With r²SCAN, we obtain for Al3CuMn2 [Cmmm, #65] a heat of formation of -0.29 eV per atom.
Calculations on Bi2MnNiO6 [C2/c, #15] with r2SCAN+U yield a heat of formation of -1.50 eV per atom.
Calculations on GeSeSn4Te4 [R3m, #160] with r2SCAN+rVV10 yield a heat of formation of -0.25 eV per atom.
With r2SCAN+rVV10, we obtain for AsInSe [Cmc21, #36] a heat of formation of -0.39 eV per atom.
With r²SCAN, we obtain for Au6SnZn8 [R-3, #148] a heat of formation of -0.17 eV per atom.
Calculations on sulvanite Cu3NbS4 [P-43m, #215] with r²SCAN yield a heat of formation of -0.72 eV per atom.
With r2SCAN+U, we obtain for Ba2CaCoNb2F14 [C2/c] a heat of formation of -3.45 eV per atom.
With r²SCAN, we obtain for BaFe2Al9 [P6/mmm] a heat of formation of -0.27 eV per atom.
Calculations on AsCs2HgI6 [Fm-3m, #225] with r2SCAN+rVV10 yield a heat of formation of -0.86 eV per atom.
With r2SCAN+rVV10, we obtain for NNd3S3 [Pnma, #62] a heat of formation of -2.25 eV per atom.
Calculations on Hg2Pd5Y [I4/mmm, #139] with r²SCAN yield a heat of formation of -0.52 eV per atom.
Calculations on Cd6LiSc5 [Immm, #71] with r²SCAN yield a heat of formation of -0.30 eV per atom.